formula & case & functional & remark & enthalpy of formation [eV/atom] \\
\hline
CuC2N2Te2 & sheet & PW91 & doubtful: it includes the strain energy of another functional's geometry & 0.45 \\